{"compound": "Ta3W3Mo2", "space_group": "Amm2", "system": "Hf substituting for Ta (next to 2 Mo, 2 Ta and 4 W), 1 in 12", "method": "r2SCAN meta-GGA", "N(E) within ~0.4 eV of EF [states/eV per atom]": 0.632}
{"compound": "RuS", "system": "neutral missing ruthenium atom in a sheet, 36 atoms per supercell", "method": "HISS", "N(E) within ~0.4 eV of EF [states/eV per atom]": 0.203}
{"compound": "Ta2AlC MAX phase", "space_group": "P63/mmc, #194", "system": "molybdenum dopant on a tantalum site, substitution level 1/16", "method": "r2SCAN+rVV10", "N(E) within ~0.4 eV of EF [states/eV per atom]": 0.315}
{"compound": "YB4", "space_group": "P4/mbm, #127", "system": "silver dopant on an yttrium site, substitution level 1/8", "method": "BEEF-vdW", "N(E) within ~0.4 eV of EF [states/eV per atom]": 0.137}
{"compound": "Hf2Co6B", "space_group": "P4/mmm, #123", "system": "zirconium dopant on a hafnium site, substitution level 1/8", "method": "DFT (PBEsol)", "N(E) within ~0.4 eV of EF [states/eV per atom]": 0.905, "spin polarisation near the Fermi level [%]": -37.48, "total spin magnetic moment of the cell [μ_B]": 10.17, "maximum site-projected spin moment [μ_B]": 0.659}
{"compound": "Hf3Fe8Sn", "space_group": "Cm", "method": "r2SCAN meta-GGA", "N(E) within ~0.4 eV of EF [states/eV per atom]": 0.540, "spin polarisation near the Fermi level [%]": -9.48, "maximum site-projected spin moment [μ_B]": 2.318}
{"compound": "Rh7Ga", "space_group": "Fm-3m, #225", "system": "aluminum dopant on a gallium site, substitution level 1/4", "method": "DFT (PBEsol)", "N(E) within ~0.4 eV of EF [states/eV per atom]": 1.023}
{"compound": "SrMg8Zn4", "space_group": "C2/m", "system": "neutral Mg vacancy (12-fold site), 26-atom cell", "method": "DFT (PBEsol)", "N(E) within ~0.4 eV of EF [states/eV per atom]": 0.412}
{"compound": "Co2FeAl", "space_group": "Fm-3m", "system": "Ag substituting for Fe, 1 in 8", "method": "LDA+SOC", "N(E) within ~0.4 eV of EF [states/eV per atom]": 0.718, "total spin magnetic moment of the cell [μ_B]": 33.9, "maximum site-projected spin moment [μ_B]": 2.665, "maximum magnitude of the site-projected orbital moment [μ_B]": 0.054}
{"compound": "CrPt6Au", "space_group": "P4/mmm, #123", "method": "r2SCAN+rVV10", "N(E) within ~0.4 eV of EF [states/eV per atom]": 1.033, "spin polarisation near the Fermi level [%]": 26.57, "maximum site-projected spin moment [μ_B]": 2.886}
{"compound": "In4GaAlSb6", "space_group": "C2, #5", "system": "tin dopant on an indium site (site 1 of 4), dopant: Sn, 25%", "method": "DFT (PBEsol)", "N(E) within ~0.4 eV of EF [states/eV per atom]": 0.418}
{"compound": "Y2Ge3", "space_group": "Immm, #71", "system": "neutral missing yttrium atom, 25 atoms per supercell", "method": "r2SCAN meta-GGA", "N(E) within ~0.4 eV of EF [states/eV per atom]": 0.389}